DFT results

| formula | system | functional | remark | 0/-1 CTL relative to the Si0.75Ge0.25 VBM [eV] | E_CBM(Si0.75Ge0.25) − ε(0/-1) [eV] | E(0/-1) − E_V, with E_V of amorphous SiO2 [eV] | thermodynamic transition level (0/-1), energy below the conduction band minimum of amorphous SiO2 [eV] |
|---|---|---|---|---|---|---|---|
| near-interface Si dangling bond with one Ge and two Si back-bonds at SiO2-covered Si0.75Ge0.25(110) strained to Si | 0.9 Å into the Si0.75Ge0.25 from interface 2 | HSE06 | one site in one model; this method failed its lab check on Si and SiC | 0.89 | 0.00 | 4.76 | 2.71 |